formula; functional; remark; work of interfacial separation [J/m2]
yttrium hexaboride (110) on a cadmium silicon arsenide (101) substrate; r2SCAN+rVV10; this method failed a lab check: work of separation; 1.07